Computed values

rev-vdW-DF2//r2SCAN+rVV10 run on clean (001) surface of C54-type TiSi2, tricarbonyl(trimethylenemethane)ruthenium adsorbed on a full inhibitor layer of pyridine (bound by pyridine → C5H4N* + H*; 3.8 per nm²), cell footprint 1.57 nm² (remark: not checked against measurements; the slab has a lower form) finished: adsorption energy of the intact molecule, negative when bound = -0.58 eV
HSE06 on r2SCAN geometries run on amorphous Ga-Zn oxide (Ga:Zn = 5:1), Ga atom (bonded to 4 O; 2.36 Å from the defect) at interstitial H (charge +1; as a hydroxyl; nearest metals Ga at 2.4 Å, Ga at 2.6 Å, Ga at 2.6 Å, Ga at 2.8 Å and Ga at 3.4 Å) (remark: such values missed their lab check; a learned potential made the glass; includes a lasting rearrangement of the glass) finished: ⁷¹Ga quadrupole coupling C_Q (eQV_zz/h) = -19.0 MHz
CCSD(T)//PBE0-D3(BJ) run on gas-phase reaction AlCl2F → AlClF + Cl (remark: not checked against measurements) finished: ΔrH(298 K) = 481.4 kJ mol⁻¹
DFT-r2SCAN run on amorphous SiBCN with 8% H and one added Cu atom, charge: +1, configurational average over supercells (remark: the glass is a bond-switching model; the guest binds to a flaw of the glass in some cells) finished: Bader charge of Cu in the initial-state minimum before the hop = 0.48 e, N↑ − N↓ in the initial state of migration = 0 μB, first-neighbor distance of Cu at the starting point of the migration path = 1.94 Å, elastic strain energy of the glass network at the start of migration = 0.42 eV
rev-vdW-DF2//r2SCAN+rVV10 run on β-ZrF4(-111), reaction Zr* + F* + Zn(C2H5)2(g) → Zr(C2H5)* + ZnF(C2H5)(g) at a top Zr atom (originally bonded to 6 F), 1.80 nm² cell (remark: not checked against measurements) finished: energy of reaction for ligand uptake = 1.09 eV
RPBE//rev-vdW-DF2 run on CH3CH(CH3)NCH* dissociation to CH3CH(CH3)NC* + H* at the (111) surface of nickel finished: forward barrier Ea,fwd, referenced to the adsorbed reactant = 0.65 eV
binary-encounter-Bethe (BEB) theory on Hartree-Fock orbitals with an ωB97M-V threshold run on gaseous SnH2Cl2, name: dichlorodihydridotin (remark: not checked against measurements) finished: total electron-impact ionization cross section Q_ion(12 eV) = 0.0744 Å², total electron-impact ionization cross section Q_ion(15 eV) = 1.28 Å², total electron-impact ionization cross section Q_ion(20 eV) = 4.06 Å², total electron-impact ionization cross section Q_ion(30 eV) = 7.62 Å², total electron-impact ionization cross section Q_ion(50 eV) = 10.2 Å², total electron-impact ionization cross section Q_ion(70 eV) = 10.5 Å²
r2SCAN+rVV10 run on (111)-oriented silicon in which every top surface atom carries one H atom, etch step (*Si)3Si• + HBr(g) → (*Si)3SiBr + H(g) (the dangling bond taking Br from HBr), computational cell spanning 1.15 nm² in the surface plane (remark: this method missed its lab check on barriers; semilocal DFT tends to lower or remove radicals' barriers) finished: Ea (from the adsorbed state) = 0.51 eV, barrier height relative to the separated reactants = 0.21 eV, reverse barrier from the adsorbed products = 0.04 eV, overall Ea (max. rise from any state to a later one, incl. desorption) = 0.51 eV